Calculated properties

Crystal; Symmetry; measured; Functional; Result
MoP2Se2; P63/mmc; -; r2SCAN+D4; computed E_g 0.72 eV
PdPtAuH (palladium platinum gold hydride); No. 107; -; r2SCAN+rVV10; magnetic moment per atom 0.00 Bohr magnetons per atom
SiBrCl; No. 11; -; r2SCAN+D4; computed E_g 2.10 eV
Li₅Nb₅W₃O₂₄ (lithium niobium tungsten oxide); No. 146; -; r2SCAN, of the electrons alone, at long wavelengths; "index of refraction (n) 2.250; birefringence 0.049"
tetragonal TlInTe2; I4/mcm; -; r2SCAN+rVV10; "mass density 7.27 g/cc; energy relative to competing phases -82 meV per atom; cohesive energy 2.98 eV per atom"
SrSnGeSe3S; P21/m; -; r2SCAN+rVV10; computed E_g 1.10 eV
perovskite KMgF3; Pm-3m; refractive index 1.404 (at 632.8 nm); HSE06, on the structure from r2SCAN+rVV10, of the electrons alone, at long wavelengths; "refractive index from the HSE06 hybrid functional 1.413; birefringence Δn calculated with HSE06 0.000"
Na3AlSb2; Ibam; -; r2SCAN+rVV10; computed E_g 0.99 eV
iron(II) oxide (FeO); No. 71; FeO (Fm-3m): formation enthalpy -272 kJ/mol, or -1.41 eV/atom; r2SCAN+U; ΔH_f -1.41 eV per atom
TaTeSe; C2/m; -; r2SCAN, from the Fermi surface; mean plasma frequency 2.57 eV
AgCu₂PSe₃S; No. 31; -; r²SCAN; ΔH_f -0.23 eV per atom
delafossite LuAgO₂; -; -; HSE06; computed E_g 3.52 eV